Calculated properties

Compound; Symmetry; Case; Theory; Remark; Result
IGZO; P2/m, #10; S_O defect, cation-ordered structure, O site coordinated by 2 Ga + 2 Zn, average distance 1.99 Å, total magnetic moment 1 μB for q = +3 and 0 μB for q = +2, metastable configuration for q = +3; DFT (r2SCAN); "one charge is never the lowest (negative U); an unsure charge correction; one charge would lose its carrier to a band; from an extrapolated curve; such barriers missed their lab check, and real ones can be far lower"; "Marcus barrier for electron capture in charge state +3 0.97 eV; Marcus activation energy for hole capture by the defect in charge state +2 0.56 eV"
SeEt2 adsorbed on α-cristobalite SiO2(101) with 4.9 single silanols per nm²; -; undissociated, 0.61 molecules/nm²; r2SCAN+rVV10; -; "net Bader charge of the adsorbate 0.09 e; vacuum level shift upon adsorption -0.15 eV"